When C1 Nb2 Se2 (0001) (P-3c1) is calculated with r2SCAN+rVV10, the work function φ is 5.25 eV.
We ran HSE06 hybrid DFT on La1 O1 Se1 (I4/mmm) and found that its net magnetization is 0.00 Bohr magnetons per atom.
We ran r2SCAN+rVV10 on BaTa24Re10Ge4 (P4/mmm) and found that its E_form is -0.35 eV atom⁻¹.
We ran r2SCAN meta-GGA on In4 Pt2 Zr5 (Cmmm) and found that its mass density is 9.41 g/cm3, its decomposition energy (negative if stable) is 80 meV per atom, its cohesive energy is 5.13 eV atom⁻¹ and its density of states at the Fermi level is 0.61 per eV per atom.
When Cs1 Hf2 Ir8 Sb2 (P4/mmm) is calculated with r2SCAN meta-GGA, the E_form is -0.64 eV atom⁻¹.
When a neutral Ga vacancy (V_Ga) in B2 Ga1 Ta1 W1 (Pmmn) (μ_Ga at the Ga-rich limit) is calculated with r2SCAN meta-GGA, the defect formation energy is 0.77 eV.
When Hf6 N1 Zr3 (Cmc21) is calculated with r2SCAN meta-GGA, the net magnetization is 0.00 Bohr magnetons per atom.
We ran r2SCAN meta-GGA on ordered Sn0.1Si0.9 (P2/c) and found that its mass density is 2.88 g/cm3, its decomposition energy (negative if stable) is 58 meV per atom and its cohesive energy is 4.47 eV atom⁻¹.
We ran rev-vdW-DF2 on Se1 Te1 W1 (P31c) and found that its mean atomic volume is 24.0 Å3/atom.
We ran r2SCAN meta-GGA on Co1 Ni2 (P-3m1) and found that its mass density is 9.23 g/cm3, its decomposition energy (negative if stable) is 19 meV per atom, its cohesive energy is 4.68 eV atom⁻¹ and its density of states at the Fermi level is 0.98 per eV per atom.
We ran DD-RSH-CAM with spin-orbit coupling on (NH4)3CsSn4F12 (P1) and found that its computed DD-RSH-CAM E_g(min. direct) − E_g(fundamental) is 0.03 eV.
When Cu17 S10 Te3 (C2) (element: Cu, temperature: 600, vacancies: 0) is calculated with PET-MAD corrected by r2SCAN, by classical dynamics, the logarithm of the copper tracer diffusion coefficient D* (or its upper limit) in the pristine crystal at 600 K is -5.47 log₁₀ of cm²/s and the activation energy for Cu diffusion in the perfect crystal from MD with a DFT-corrected potential is 0.22 eV.
When copper(I) tetrafluoroborate (I-4) is calculated with r2SCAN meta-GGA, the mean atomic volume is 12.4 Å3/atom.
When F7 Ga1 Pb1 (C2/m) is calculated with r2SCAN+rVV10, the mass density is 6.45 g/cm3, the decomposition energy (negative if stable) is 24 meV per atom and the cohesive energy is 3.83 eV atom⁻¹.
We ran HSE06 hybrid DFT on langbeinite-type Rb2Mg2(SO4)3 and found that its computed band-gap energy is 7.80 eV.
We ran r2SCAN meta-GGA on Al1 C1 N1 Si1 (Pmc21) and found that its bulk elastic modulus is 219 GPa.
When Al1 O16 Sr8 V3 (C2/m) is calculated with r2SCAN+U, the mean atomic volume is 13.0 Å3/atom.
When Co4 Ga3 Ta1 (Pmmn) is calculated with r2SCAN meta-GGA, the shear modulus is 93 GPa and the modulus of elasticity in tension is 240 GPa.
When In8SbAs7 (F-43m) is calculated with HSE06+D3, the bandgap calculated with spin–orbit coupling (SOC) is 0.23 eV, the mass density is 5.79 g/cm3 and the decomposition energy (negative if stable) is 14 meV per atom.
When Au1 Rb5 Se2 (I4/mcm) is calculated with r2SCAN+rVV10, the computed band-gap energy is 0.79 eV.
When Rh3Sn (Pm-3m) is calculated with r2SCAN meta-GGA, the net magnetization is 0.00 Bohr magnetons per atom.
We ran G0W0@r2SCAN (with r2SCAN's spin-orbit coupling added) on Mo1 Pd2 S16 W3 Zn2 (Cmm2) and found that its minimum vertical band gap from one-shot GW with spin-orbit coupling is 2.41 eV and its computed difference between the direct and fundamental band gaps (G0W0+SOC) is 0.18 eV.
When Co1 Mn1 Ti1 (Imma) is calculated with r2SCAN meta-GGA, the mass density is 6.62 g/cm3, the decomposition energy (negative if stable) is 44 meV per atom, the cohesive energy is 4.47 eV atom⁻¹ and the density of states at the Fermi level is 0.54 per eV per atom.
We ran r2SCAN meta-GGA on L21 Co2TiGa (110) and found that its work function φ is 4.47 eV.